Calculated properties

r2SCAN predicts that Zn2SnO4 (P4122) with Mo on 12.5% of the Sn sites (1.5×10²¹ cm⁻³) (periodic array of neutral dopants, at the undoped r2SCAN lattice, no spin-orbit coupling) (remark: not checked against measurements; one dopant per cell can't show mixed charge states) has a no. of free carriers per dopant (host conduction or valence band) of 0.00.